tetragonal Al2Cu2PtPdTi2 in P-4m2 by DFT (r2SCAN) => ρλ product along the least favorable axis 24.3 ×10⁻¹⁶ Ω m²
orthorhombic In3Ir2HfY2 in Amm2 by DFT (r2SCAN) => ρλ product along the least favorable axis 30.1 ×10⁻¹⁶ Ω m²
Ca3Ag3Al in C2/m by DFT (r2SCAN) => ρλ product along the least favorable axis 35.5 ×10⁻¹⁶ Ω m²
Ca4Pt3Ag in Pmm2 by DFT (r2SCAN) => ρλ product along the least favorable axis 39.2 ×10⁻¹⁶ Ω m²
hexagonal Pt4PrB in P6/mmm by DFT (r2SCAN) => ρλ product along the least favorable axis 38.3 ×10⁻¹⁶ Ω m²
tetragonal IrMoTi2 in P4/mmm by DFT (r2SCAN) => ρλ product along the least favorable axis 11.5 ×10⁻¹⁶ Ω m²
orthorhombic PdDyGe in Imm2 by DFT (r2SCAN) => ρλ product along the least favorable axis 53.7 ×10⁻¹⁶ Ω m²
hexagonal VB2 by DFT (r2SCAN) => ρλ product along the least favorable axis 7.98 ×10⁻¹⁶ Ω m²
tetragonal Sn2Ir2Y in P4/nmm by DFT (r2SCAN) => ρλ product along the least favorable axis 37.6 ×10⁻¹⁶ Ω m²
hexagonal Ti3C2Bi in P6_3/mmc by DFT (r2SCAN) => ρλ product along the least favorable axis 43.4 ×10⁻¹⁶ Ω m²
Ca3Zn6Sn5 in Pmmn by DFT (r2SCAN) => ρλ product along the least favorable axis 36.6 ×10⁻¹⁶ Ω m²
TiPd2Pt3 in Cmmm by DFT (r2SCAN) => ρλ product along the least favorable axis 13.1 ×10⁻¹⁶ Ω m²
rhombohedral GaPt3Na2 in R-3m by DFT (r2SCAN) => ρλ product along the least favorable axis 17.5 ×10⁻¹⁶ Ω m²
monoclinic Ga4Zn2Ca3 in C2/m by DFT (r2SCAN) => ρλ product along the least favorable axis 27.9 ×10⁻¹⁶ Ω m²
hexagonal GaNb2B in P6_3/mmc by DFT (r2SCAN) => ρλ product along the least favorable axis 27.0 ×10⁻¹⁶ Ω m²
hexagonal FeY in P6_3/mmc by r²SCAN+rVV10 => ρλ product along the least favorable axis 91.0 ×10⁻¹⁶ Ω m²
YPd2Pt3 in P6/mmm by DFT (r2SCAN) => ρλ product along the least favorable axis 13.2 ×10⁻¹⁶ Ω m²
Cu2RhF6 in Pnnm by r²SCAN+U => ρλ product along the least favorable axis 278 ×10⁻¹⁶ Ω m², spin polarization P of the electric current -100 %
tetragonal SnAgPt2 in P4/mmm by DFT (r2SCAN) => ρλ product along the least favorable axis 16.5 ×10⁻¹⁶ Ω m²
hexagonal Ni15Ca5B4 in P6_3/mmc by DFT (r2SCAN) => ρλ product along the least favorable axis 31.2 ×10⁻¹⁶ Ω m²
Pd2Pt6Ga in P42/mnm by DFT (r2SCAN) => ρλ product along the least favorable axis 10.2 ×10⁻¹⁶ Ω m²
tetragonal AlCuCaGe2 in I-4m2 by DFT (r2SCAN) => ρλ product along the least favorable axis 20.4 ×10⁻¹⁶ Ω m²
tetragonal RhThSi3 in I4mm by DFT (r2SCAN) => ρλ product along the least favorable axis 32.0 ×10⁻¹⁶ Ω m²
orthorhombic RuWTa14 in Cmmm by DFT (r2SCAN) => ρλ product along the least favorable axis 13.8 ×10⁻¹⁶ Ω m²
tetragonal AlPt2TiLa in I-4m2 by DFT (r2SCAN) => ρλ product along the least favorable axis 45.7 ×10⁻¹⁶ Ω m²
orthorhombic Ag2La5N2 in Ima2 by r²SCAN+rVV10 => ρλ product along the least favorable axis 52.1 ×10⁻¹⁶ Ω m²
hexagonal Al3FeLa3Ge2 in P-62m by DFT (r2SCAN) => ρλ product along the least favorable axis 277 ×10⁻¹⁶ Ω m²
orthorhombic CoYC2 in Amm2 by DFT (r2SCAN) => ρλ product along the least favorable axis 34.5 ×10⁻¹⁶ Ω m²
monoclinic CaSb2 in P2_1/m by r²SCAN+rVV10 => ρλ product along the least favorable axis 132 ×10⁻¹⁶ Ω m²
orthorhombic In4Rh2EuCa in Amm2 by DFT (r2SCAN) => ρλ product along the least favorable axis 26.8 ×10⁻¹⁶ Ω m²
rhombohedral InZn2Ca4 in R-3m by DFT (r2SCAN) => ρλ product along the least favorable axis 22.0 ×10⁻¹⁶ Ω m²
TaVNi in Imma by DFT (r2SCAN) => ρλ product along the least favorable axis 16.0 ×10⁻¹⁶ Ω m², spin polarization P of the electric current -7 %